- Sn6SSe5 [C2/m], (010) surface, 18.9 Å film: HSE06 electron work function 4.24 eV
- YCu<sub>4</sub>P<sub>2</sub> [P4<sub>2</sub>/mnm], (001)-oriented surface, 3.7 Å film: optB86b-vdW electron work function 3.79 eV
- La<sub>4</sub>Y<sub>4</sub>Sc [I4/mmm], (101)-oriented surface, 9.1 Å film: vdW-DF3-opt1 electron work function 3.17 eV
- CrB-type HfAl [Cmcm], (110)-oriented surface, 6.2 Å film: vdW-DF-cx electron work function 3.56 eV
- Nb<sub>2</sub>PdSi<sub>2</sub> [P4/mbm], (100)-oriented surface, 19.1 Å film: r²SCAN+SOC electron work function 3.79 eV
- Ti<sub>3</sub>MoC<sub>3</sub>N [R3m], (11-20)-oriented surface, 6.0 Å film: HSE06 electron work function 3.76 eV
- NiPt, (001) film, about 8 Å thick, with Co for the outermost Ni: GAM electron work function 4.94 eV
- ZrNbNiSi<sub>2</sub> [C2/m], (100)-oriented surface, 8.7 Å film: r2SCAN electron work function 3.83 eV
- WReSe<sub>4</sub> [Pmmn], two-dimensional crystal, 2 layers: HSE06+D3(BJ) electron work function 4.19 eV
- Ta<sub>4</sub>Ir<sub>5</sub>Zn [P4/mmm], (110)-oriented surface, 8.1 Å film: HSE06 electron work function 4.60 eV
- HgSe [Pmmn], (001)-oriented surface, 19.2 Å film: r2SCAN electron work function 4.78 eV
- SrCuGe [P6<sub>3</sub>/mmc], (11-20)-oriented surface, 8.3 Å film: HSE06 electron work function 3.47 eV
- Sc5PdGa4 [P4/mmm], (110) surface, 7.0 Å film: BEEF-vdW electron work function 4.05 eV
- Mn<sub>3</sub>Ru<sub>2</sub>CoAs<sub>3</sub> [Amm2], (010)-oriented surface, 22.0 Å film: r²SCAN+rVV10 electron work function 4.29 eV
- ScIrGa [Pnma], (001) surface, 15.0 Å film: HSE06 electron work function 4.44 eV
- Zr<sub>4</sub>CuAs [P4/mcc], (101)-oriented surface, 6.2 Å film: HSE06 electron work function 3.47 eV